Formula & Case & Method & Remark & Electron-impact TICS at 70 eV [Å²] & Electron-impact TICS at 100 eV [Å²] & Electron-impact TICS at 200 eV [Å²] & Electron-impact TICS at 500 eV [Å²] & Electron-impact TICS at 1000 eV [Å²] \\
\hline
gaseous ZrPh(OMe)3 & name: trimethoxo(phenyl)zirconium & binary-encounter-Bethe (BEB) theory on Hartree-Fock orbitals with an ωB97M-V threshold & not checked against measurements & 29.3 & 29.0 & 23.5 & 14.0 & 8.57 \\
gaseous Se(NH2)(NHtBu) & name: amido(tert-butylamido)selenium & binary-encounter-Bethe (BEB) theory on G0W0 levels//ωB97X-D3(BJ) & not checked against measurements & 21.6 & 20.8 & 16.2 & 9.41 & 5.67 \\
gaseous Zr(CH2Ph)Cl3 & name: (benzyl)trichlorozirconium & binary-encounter-Bethe (BEB) theory on G0W0 levels//ωB97X-D3(BJ) & not checked against measurements & 31.3 & 30.1 & 23.4 & 13.5 & 8.16 \\
gaseous MnBr(CO)5 & name: bromopentacarbonylmanganese & binary-encounter-Bethe (BEB) theory on G0W0 levels//ωB97X-D3(BJ) & not checked against measurements & 22.0 & 22.4 & 19.1 & 11.9 & 7.40 \\